DFT results

Crystal & Case & Method & Remark & Result \\
\hline
interstitial N$_{2}$ molecule in a-InGaZnO of composition In:Ga:Zn = 1:3:2 & void-adjacent site where it sits as molecular N$_{2}$ in charge state 0, neither N bonded to a metal, E$_{F}$ at the CBM, relative to N$_{2}$ gas & HISS & a learned potential made the glass; not checked against measurements; without dispersion; one site in one model & formation energy (charge 0) 1.28 eV \\
adsorbed atomic Mo on the Mo(211) surface (bcc phase) & larger supercell (165 sites), unreconstructed surface & RPBE & not checked against measurements & formation energy (against the bulk) 0.82 eV \\
CCHCHC on the (111) surface of rhodium & - & r2SCAN+rVV10//rev-vdW-DF2 & the same calculation in rev-vdW-DF2 missed its lab check; the slab's lower magnetic state isn't used & formation energy (against CH4(g) and H2(g)) 4.33 eV \\
Ti(N(CH3)2)2 adsorbed on Si/Ti-terminated C54-TiSi2(131) (axes a < b < c) & - & optB88-vdW//rev-vdW-DF2 & the same calculation in rev-vdW-DF2 missed its lab check & formation energy (against Ti(s), CH4(g), NH3(g) and H2(g)) -0.30 eV \\
OH adsorbed on Si-terminated CoSi$_{2}$(111) with 16.1 × 10¹⁴ atoms/cm² of predeposited Si & supercell area of 1.12 nm² & optB88-vdW//rev-vdW-DF2 & the same calculation in rev-vdW-DF2 missed its lab check on clean surfaces & formation energy (against H2O(g) and H2(g)) -1.13 eV; change in adsorption energy from the clean surface (positive if weaker) -0.37 eV \\
an O vacancy holding one H in amorphous In-Ga oxide (In:Ga = 1:2) & mean over sites, Fermi level at the conduction band minimum, against ½O2 and ½H2 & DD-PBE0 & a learned potential made the glass; not checked against measurements; some of its traps are shallow in r2SCAN, and may ionise in a larger cell & formation energy (charge -1) 4.14 eV \\
CCHCHCO on the (110) surface of tungsten & - & rev-vdW-DF2 & this method missed its lab check & formation energy (against CH4(g), H2O(g) and H2(g)) 2.31 eV \\
interstitial N$_{2}$ molecule in a-InGaZnO of composition In:Ga:Zn = 4:1:1 & mean of sites neighboring voids, ε$_{F}$ at the CBM, chemical potential set by N$_{2}$ gas & HSE06 & a learned potential made the glass; not checked against measurements; without dispersion & formation energy (charge 0) 1.34 eV \\
CHCCHC on the (211) surface of iridium & - & rev-vdW-DF2 & this method missed its lab check & formation energy (against CH4(g) and H2(g)) 3.96 eV \\
W(OH)F$_{4}$ adsorbate on the silicon-terminated (112) face of tetragonal-phase WSi$_{2}$ & - & r2SCAN+rVV10//rev-vdW-DF2 & the same calculation in rev-vdW-DF2 missed its lab check; some starts fell apart, so it may be short-lived & formation energy (against W(s), HF(g), H2O(g) and H2(g)) -3.93 eV \\
CH3CHC adsorbed on Ru(10-11) & - & rev-vdW-DF2 & this method missed its lab check & formation energy (against CH4(g) and H2(g)) 1.61 eV \\
interstitial oxygen in amorphous indium gallium zinc oxide (In:Ga:Zn = 1:1:4) & at a site where it rests at charge 0 as a peroxide ion, with O bonded to Zn at 2.02 Å, Zn at 2.06 Å, In at 2.62 Å, and O bonded to Zn at 2.03 Å, Zn at 2.05 Å, Zn at 2.10 Å, Fermi level at the conduction band minimum, against ½O2 & HSE06 & a learned potential made the glass; not checked against measurements, and a related check on crystals missed; one site in one model & formation energy (charge 0) 0.76 eV; formation energy (charge -2) -0.64 eV \\
Ir(C2H4)Cp adsorbed on Si-terminated IrSi(011) (axes b < a < c) & - & rev-vdW-DF2 & this method missed its lab check & formation energy (against Ir(s), CH4(g) and H2(g)) 6.84 eV \\
Pt(PF3)2 adsorbed on Si-terminated PtSi(011) (axes b < a < c) & - & r2SCAN+rVV10//rev-vdW-DF2 & the same calculation in rev-vdW-DF2 missed its lab check & formation energy (against Pt(s), HF(g), PH3(g) and H2(g)) -6.05 eV \\
SiCl2SiCl3 adsorbed on Si-terminated Mo3Si(110) & - & optB88-vdW//rev-vdW-DF2 & the same calculation in rev-vdW-DF2 missed its lab check & formation energy (against HCl(g), SiH4(g) and H2(g)) -5.87 eV \\
BBB adsorbed on Si-terminated NiSi2(111) & - & r2SCAN+rVV10//rev-vdW-DF2 & the same calculation in rev-vdW-DF2 missed its lab check; the surface itself rearranges & formation energy (against BH3(g) and H2(g)) -0.35 eV \\